Within RPBE-D3//r2SCAN+rVV10, HCOOH adsorbate on a dried a-SiO₂ slab with strained, exposed Si and 1.4 free OH groups/nm² (coverage 0.69 per nm², reacted: split into CHO2 (on Si) and H (on O), 1 O-H bond opened) (remark: the same calculation in r2SCAN+rVV10 missed its lab check; one small patch, and a learned potential made the glass; the surface is metastable, as it has a lower form; other products may be lower) is found to have an E_ads for reactive adsorption from the gas phase (negative if exothermic) of -2.45 eV.
the WCl₆/monoclinic ZrO₂(1̄11) adsorption system, bare surface (coverage 0.75 per nm², reacted: split into WCl5 (on O and Zr) and Cl (on Zr), 1 W-Cl bond opened) was studied in HSE06-D3//r2SCAN+rVV10 (remark: not checked against measurements; other products may be lower), where its E_ads for reactive adsorption from the gas phase (negative if exothermic) equals -3.84 eV.
SiH2(NEt2)2 adsorbed on bare Si(100), with buckled dimers (p(2×2)) (coverage 0.42 per nm², reacted: split into SiC4H12N (on Si) and C4H10N (on Si), 1 Si-N bond opened) was studied in r2SCAN+rVV10 (remark: this method missed its lab check; other products may be lower), where its E_ads for reactive adsorption from the gas phase (negative if exothermic) equals -3.21 eV.
Within HSE06-D3//r2SCAN+rVV10, MeSO3H adsorbed on hydroxylated α-Al2O3(0001), with 15.3 bridging OH per nm² (coverage 0.73 per nm², reacted: split into CH3SO3 (unbound) and H (on O), 1 O-H bond opened) (remark: not checked against measurements; other products may be lower) is found to have an E_ads for reactive adsorption from the gas phase (negative if exothermic) of -1.59 eV.
GeH₄ on Mo(110) precovered with 0.5 ML O in threefold hollow sites, (2×1) cell (coverage 0.89 per nm², reacted: split into GeH3 (on Mo) and H (on Mo), 1 Ge-H bond opened) was studied in vdW-DF2 (remark: not checked against measurements; other products may be lower), where its E_ads for reactive adsorption from the gas phase (negative if exothermic) equals -0.57 eV.
SiH4 adsorbed on bare RuAl(110) (coverage 1.00 per nm², reacted: split into SiH2 (on Ru) and 2 × H (on Ru), 2 Si-H bonds opened) was studied in vdW-DF2 (remark: the same calculation in r2SCAN+rVV10 missed its lab check), where its E_ads for reactive adsorption from the gas phase (negative if exothermic) equals -1.51 eV.
OH adsorbed on TiN(111), with a full layer of O in the places of the next N, and H on one O in three (coverage 1.08 per nm², reacted: split into O (on Ti) and OH2 (with OH from the surface, unbound), 1 O-H bond opened) was studied in rev-vdW-DF2 (remark: not checked against measurements; an idealized termination; other products may be lower), where its E_ads for reactive adsorption from the gas phase (negative if exothermic) equals -3.85 eV.
H₂O₂/chlorinated rutile-TiO₂(110) (Cl_t 2.6 nm⁻², Cl_br 2.6 nm⁻²) (coverage 0.87 per nm², reacted: split into OH (on Ti) and OH (on Cl), 1 O-O bond opened) was studied in HSE06-D3//r2SCAN+rVV10 (remark: not checked against measurements; depends on the slab's thickness; other products may be lower), where its E_ads for reactive adsorption from the gas phase (negative if exothermic) equals -2.01 eV.
acetic acid adsorbed on hydroxylated monoclinic HfO2(-111), with 2.3 terminal OH, 2.3 bridging OH and 2.3 H2O per nm² (coverage 0.76 per nm², reacted: split into C2H3O2 (on Hf) and H (on O), 1 O-H bond opened) was studied in RPBE-D3//r2SCAN+rVV10 (remark: not checked against measurements; other products may be lower), where its E_ads for reactive adsorption from the gas phase (negative if exothermic) equals -1.29 eV.
HfCl₄ adsorbate on a hydroxylated Y₂O₃(111) surface (bixbyite structure) with a bridging OH coverage of 3.1 per nm² (coverage 0.52 per nm², reacted: split into HfCl3 (on O and Y) and Cl (on Y), 1 Hf-Cl bond opened) was studied in ωB97M-V//r2SCAN+rVV10 (remark: not checked against measurements; other products may be lower), where its E_ads for reactive adsorption from the gas phase (negative if exothermic) equals -5.65 eV.
PCl3 adsorbed on bare Ge(100), with buckled dimers (p(2×2)) (coverage 0.78 per nm², reacted: split into PCl2 (on Ge) and Cl (on Ge), 1 P-Cl bond opened) was studied in r2SCAN+rVV10 (remark: this method missed its lab check; other products may be lower), where its E_ads for reactive adsorption from the gas phase (negative if exothermic) equals -2.40 eV.
SiH3(NMe2) adsorbed on bare CoSi2(111), ending in a Si-Co-Si trilayer (coverage 0.91 per nm², reacted: split into SiC2H8N (on Co and Si) and H (on Co and Si), 1 Si-H bond opened) was studied in r2SCAN+rVV10 (remark: not checked against measurements; other products may be lower), where its E_ads for reactive adsorption from the gas phase (negative if exothermic) equals -2.77 eV.
Within rev-vdW-DF2, SOCl₂/Ru(0001), clean surface (coverage 0.99 per nm², reacted: split into SO (on Ru) and 2 × Cl (on Ru), 2 S-Cl bonds opened) (remark: the same calculation in r2SCAN+rVV10 missed its lab check) is found to have an E_ads for reactive adsorption from the gas phase (negative if exothermic) of -6.58 eV.
Within vdW-DF2, AlH3(NMe3) adsorbed on Ir(111), with a quarter layer of O in fcc hollows (2×2) (coverage 0.98 per nm², reacted: split into AlC3H11N (on Ir and O) and H (on Ir), 1 Al-H bond opened) (remark: not checked against measurements; other products may be lower) is found to have an E_ads for reactive adsorption from the gas phase (negative if exothermic) of -3.34 eV.
Within vdW-DF2, SiMe3(OMe) adsorbed on bare cubic TaN(100), distorted (coverage 0.65 per nm², reacted: split into SiC3H9 (on N) and CH3O (on Ta), 1 Si-O bond opened) (remark: the same calculation in r2SCAN+rVV10 missed its lab check; the thin slab distorts; the surface is metastable, as it has a lower form; other products may be lower) is found to have an E_ads for reactive adsorption from the gas phase (negative if exothermic) of -1.28 eV.
Within HSE06-D3//r2SCAN+rVV10, AlMe3 adsorbed on β-Si3N4(0001) with 6.0 Cl and 6.0 NH per nm² (coverage 0.67 per nm², reacted: split into AlC2H6Cl (with Cl from the surface, unbound) and CH3 (on Si), 1 Al-C bond opened) (remark: not checked against measurements; counts from the monomer, though the vapour can be largely dimers; other products may be lower) is found to have an E_ads for reactive adsorption from the gas phase (negative if exothermic) of -1.35 eV.